triclinic LiZnPTeSe3 (P1, No. 1); optB86b-vdW (remark: doubtful: it includes the strain energy of another functional's geometry); energy of mixing ΔE_mix (reference states: LiZnPTe4 and LiZnPSe4, both in space group I-4): 4.969 meV per atom